Calculated properties

HSE06 run on zinc-blende boron nitride, Mo hopping between interstitial positions, path: the lowest for long-range travel, charge +2 (remark: a rival form or path lies close; not checked against measurements) finished: ΔP_min, lowest principal value of the transition-state elastic dipole tensor less the orientational average of the ground-state one (P > 0 for expansion) = -24.7 eV, intermediate principal component of the activation elastic dipole, saddle point minus orientation-averaged ground state (positive if it expands the crystal) = -4.9 eV, ΔP_max, largest principal elastic dipole of the transition state after subtracting the orientation-averaged ground-state dipole (positive for dilatation of the crystal) = 4.9 eV